Computed values

first transition state (TS1) for breaking the Si-N bond of the Si3N4 model cluster Si(OH)3-NH2 with HF2⁻(aq), 1 further explicit water, etchant at 1 mol/L, associative path; at this point: Si-F forms and H transfer | B3LYP-D4/C-PCM | interatomic distance r(Si-N) for the bond to the departing group 1.727 Å | absolute value of the imaginary frequency 166 cm-1 | Si-F distance (forming bond) 2.203 Å | ∠(forming bond, bond to LG) 81 °
transition state of the gas-phase ligand exchange Ti(N(CH3)2)4 + SiH2I2 → Ti(N(CH3)2)3I + SiH2IN(CH3)2, on the singlet surface | ωB97X-D3(BJ) | Si-N distance (forming bond) 1.89 Å | Mayer bond order of the developing silicon–nitrogen bond 0.75
second transition state in the aqueous cleavage of the Si-N bond of Si(NH2)F2-N(SiH3)2 (a cluster model of silicon nitride) by HO2⁻ (keeping its O-O bond), 3 further explicit waters, etchant at 1 mol/L, associative path; at this point: 2 H transfers | B3LYP-D4/C-PCM | interatomic distance r(Si-N) for the bond to the departing group 1.740 Å | absolute value of the imaginary frequency 716 cm-1
TS3 (aqueous Si–N cleavage by OH⁻, SiF3-NHSi(CH3)3 cluster model of SiCN), 3 further explicit waters, etchant at 1 mol/L, associative path; at this point: H transfer | B3LYP-D4/C-PCM | interatomic distance r(Si-N) for the bond to the departing group 1.973 Å | absolute value of the imaginary frequency 763 cm-1
the second intermediate in the aqueous cleavage of the Si-N bond of SiH(OH)2-NHSiH3 (a cluster model of silicon nitride) by water (helped by NH3), 3 further explicit waters, etchant at 1 mol/L, associative path; at this point: adduct | B3LYP-D4/C-PCM | interatomic distance r(Si-N) for the bond to the departing group 2.165 Å
the first transition state in the aqueous cleavage of the Si-N bond of SiF3-NHSiF3 (a cluster model of silicon nitride) by H3PO4, 3 further explicit waters, etchant at 1 mol/L, associative path; at this point: Si-O forms and 2 H transfers | B3LYP-D4/C-PCM | interatomic distance r(Si-N) for the bond to the departing group 1.691 Å | absolute value of the imaginary frequency 490 cm-1 | Si-O distance (forming bond) 2.572 Å | ∠(forming bond, bond to LG) 76 °
TS3 for Si–N cleavage in Si(NHSiH3)F2-NHSiH3 (Si3N4 cluster model) by HF in water, 3 further explicit waters, etchant at 1 mol/L, associative path; at this point: Si-O forms | B3LYP-D4/C-PCM | interatomic distance r(Si-N) for the bond to the departing group 1.921 Å | absolute value of the imaginary frequency 80 cm-1 | Si-O distance (forming bond) 2.773 Å | ∠(forming bond, bond to LG) 70 °
fifth intermediate in the aqueous cleavage of the Si-N bond of Si(NH2)2(OH)-NHSiH3 (a cluster model of silicon nitride) by HF, 6 further explicit waters, etchant at 1 mol/L, associative path; at this point: adduct | B3LYP-D4/C-PCM | interatomic distance r(Si-N) for the bond to the departing group 1.981 Å | length of the new Si-F bond 1.730 Å | ∠(new ligand–central atom–leaving group) 88 °
the third transition state in the aqueous cleavage of the Si-N bond of SiF3-NHSiF3 (a cluster model of silicon nitride) by acid hydrolysis with H3O⁺, 3 further explicit waters, etchant at 1 mol/L, associative path; at this point: H transfer | B3LYP-D4/C-PCM | interatomic distance r(Si-N) for the bond to the departing group 1.838 Å | absolute value of the imaginary frequency 797 cm-1
TS3 of the aqueous Si(NH2)3-NH2 + H2O reaction assisted by H3PO4 (Si–N cleavage, cluster model of SiN_x), 3 further explicit waters, etchant at 1 mol/L, associative path; at this point: H transfer | B3LYP-D4/C-PCM | interatomic distance r(Si-N) for the bond to the departing group 1.801 Å | absolute value of the imaginary frequency 943 cm-1